Ba-Sr-Al compound BaSr₃Al₈ (space group No. 160)
functional: r²SCAN
ε′(633 nm): -8.8
imaginary part of the dielectric function at 633 nm: 17

tin tantalum vanadium oxide SnTaV₂O₈ (space group No. 65)
functional: r2SCAN+U
ε′(633 nm): 6.3
imaginary part of the dielectric function at 633 nm: 0.55